Calculated properties

According to DFT-LDA, a 5-layer stack of WSe2 in AbA BcB CbC BcB CbC stacking (sites lettered from the bottom, anions in capitals) (remark: not checked against measurements) has a change in average atomic-site electrostatic potential from layer 1 to layer 2 (numbered from the bottom up) of -50.7 mV, a change in average atomic-site electrostatic potential from layer 2 to layer 3 (numbered from the bottom up) of -1.5 mV, a change in average atomic-site electrostatic potential from layer 3 to layer 4 (numbered from the bottom up) of 0.1 mV and a change in average atomic-site electrostatic potential from layer 4 to layer 5 (numbered from the bottom up) of -13.1 mV. According to rev-vdW-DF2 with spin-orbit coupling, a 4-layer stack of MoS2 in AbA BcB CbC BaB stacking (sites lettered from the bottom, anions in capitals) (remark: not checked against measurements) has a change in average atomic-site electrostatic potential from layer 1 to layer 2 (numbered from the bottom up) of -53.0 mV, a change in average atomic-site electrostatic potential from layer 2 to layer 3 (numbered from the bottom up) of -1.4 mV and a change in average atomic-site electrostatic potential from layer 3 to layer 4 (numbered from the bottom up) of -69.8 mV. According to rev-vdW-DF2, a 4-layer WS2 slab with the stacking sequence AbA/BaB/AcA/CaC (bottom-up stacking notation, uppercase anions) (remark: not checked against measurements) has a change in average atomic-site electrostatic potential from layer 1 to layer 2 (numbered from the bottom up) of 8.3 mV, a change in average atomic-site electrostatic potential from layer 2 to layer 3 (numbered from the bottom up) of -60.7 mV and a change in average atomic-site electrostatic potential from layer 3 to layer 4 (numbered from the bottom up) of -8.8 mV. According to rev-vdW-DF2 with spin-orbit coupling, a 3-layer stack of MoSi2N4 in AbBcBbA CaAbAaC AcCbCcA stacking (sites lettered from the bottom, anions in capitals) (remark: not checked against measurements) has a change in average atomic-site electrostatic potential from layer 1 to layer 2 (numbered from the bottom up) of -127.4 mV and a change in average atomic-site electrostatic potential from layer 2 to layer 3 (numbered from the bottom up) of -4.0 mV. At the rev-vdW-DF2 with spin-orbit coupling level, a 3-layer stack of GaSe in AbbA BccB AbbA stacking (bottom-up stacking notation, uppercase anions) (remark: not checked against measurements) shows a change in average atomic-site electrostatic potential from layer 1 to layer 2 (numbered from the bottom up) of -15.1 mV and a change in average atomic-site electrostatic potential from layer 2 to layer 3 (numbered from the bottom up) of 15.1 mV. According to rev-vdW-DF2 with spin-orbit coupling, a 3-layer stack of WSi2N4 in AbBcBbA CaAbAaC AbBcBbA stacking (bottom-up stacking notation, uppercase anions) (remark: not checked against measurements) has a change in average atomic-site electrostatic potential from layer 1 to layer 2 (numbered from the bottom up) of -132.0 mV and a change in average atomic-site electrostatic potential from layer 2 to layer 3 (numbered from the bottom up) of 132.0 mV. At the HSE06 on r2SCAN+rVV10 geometries level, a 3-layer stack of BN in Ab Bc Ca stacking (bottom-up stacking notation, uppercase anions) (remark: not checked against measurements) shows a change in average atomic-site electrostatic potential from layer 1 to layer 2 (numbered from the bottom up) of 131.5 mV and a change in average atomic-site electrostatic potential from layer 2 to layer 3 (numbered from the bottom up) of 91.9 mV. At the DFT-LDA level, a stack of α-In2Se3-type Ga2Se3 (fourfold side down), α-In2Se3-type Ga2Se3 (fourfold side down) and α-In2Se3-type Ga2Se3 (fourfold side up) (bottom to top) in AbBcA BcCaB CbAaC stacking (bottom-up stacking notation, uppercase anions) (remark: not checked against measurements; rough, as the gap is nearly or fully closed) shows a change in average atomic-site electrostatic potential from layer 1 to layer 2 (numbered from the bottom up) of -957.4 mV and a change in average atomic-site electrostatic potential from layer 2 to layer 3 (numbered from the bottom up) of 93.1 mV. According to optB86b-vdW, an 8-layer MoSe2 slab with the stacking sequence AbA BcB CaC AbA BcB CaC AbA BcB (bottom-up stacking notation, uppercase anions) (remark: not checked against measurements) has a change in average atomic-site electrostatic potential from layer 1 to layer 2 (numbered from the bottom up) of -42.2 mV, a change in average atomic-site electrostatic potential from layer 2 to layer 3 (numbered from the bottom up) of -52.4 mV, a change in average atomic-site electrostatic potential from layer 3 to layer 4 (numbered from the bottom up) of -52.4 mV, a change in average atomic-site electrostatic potential from layer 4 to layer 5 (numbered from the bottom up) of -52.3 mV, a change in average atomic-site electrostatic potential from layer 5 to layer 6 (numbered from the bottom up) of -52.3 mV and a change in average atomic-site electrostatic potential from layer 6 to layer 7 (numbered from the bottom up) of -52.5 mV. At the HSE06 on r2SCAN+rVV10 geometries level, a 5-layer stack of GaS in AbbA BccB CaaC AbbA BccB stacking (bottom-up stacking notation, uppercase anions) (remark: not checked against measurements) shows a change in average atomic-site electrostatic potential from layer 1 to layer 2 (numbered from the bottom up) of 0.2 mV, a change in average atomic-site electrostatic potential from layer 2 to layer 3 (numbered from the bottom up) of -6.9 mV, a change in average atomic-site electrostatic potential from layer 3 to layer 4 (numbered from the bottom up) of -7.4 mV and a change in average atomic-site electrostatic potential from layer 4 to layer 5 (numbered from the bottom up) of -14.0 mV. According to r2SCAN+rVV10, a stack of α-In2Se3 (fourfold side down), α-In2Se3 (fourfold side down) and α-In2Se3 (fourfold side up) (bottom to top) in AbBcA BaAcB AcBbA stacking (bottom-up stacking notation, uppercase anions) (remark: not checked against measurements; rough, as the gap is nearly or fully closed) has a change in average atomic-site electrostatic potential from layer 1 to layer 2 (numbered from the bottom up) of -1128.0 mV, a charge transfer (CT) in electrons from lower layer 1 to upper layer 2 of -5.59 ×10¹² cm⁻², a change in average atomic-site electrostatic potential from layer 2 to layer 3 (numbered from the bottom up) of 45.2 mV and a charge transfer (CT) in electrons from lower layer 2 to upper layer 3 of -1.14 ×10¹² cm⁻². At the rev-vdW-DF2 level, a 4-layer stack of InSe in AbbA BaaB AbbA BaaB stacking (sites lettered from the bottom, anions in capitals) (remark: not checked against measurements) shows a change in average atomic-site electrostatic potential from layer 1 to layer 2 (numbered from the bottom up) of 19.0 mV, a change in average atomic-site electrostatic potential from layer 2 to layer 3 (numbered from the bottom up) of 0.0 mV and a change in average atomic-site electrostatic potential from layer 3 to layer 4 (numbered from the bottom up) of -19.1 mV. At the DFT-LDA level, a stack of α-In2Se3-type In2S3 (fourfold side down), α-In2Se3-type In2S3 (fourfold side up) and α-In2Se3-type In2S3 (fourfold side up) (bottom to top) in AbBcA BaCcB CbAaC stacking (bottom-up stacking notation, uppercase anions) (remark: not checked against measurements; rough, as the gap is nearly or fully closed) shows a change in average atomic-site electrostatic potential from layer 1 to layer 2 (numbered from the bottom up) of -70.1 mV and a change in average atomic-site electrostatic potential from layer 2 to layer 3 (numbered from the bottom up) of 1214.5 mV.